DFT results

CoPtP (P4/nmm), (101) surface, no spin
functional: r2SCAN
work function φ: 5.01 eV

TlRh3O6 (P-1)
functional: r2SCAN
remark: the magnetic order is undecided
maximum local magnetic moment: 0.36 μ_B
magnetization: 0.00 T
magnitude of the spin polarization at the Fermi level: 0.00 %
energy change from FM to the most stable non-FM ordering: -2 meV per magnetic atom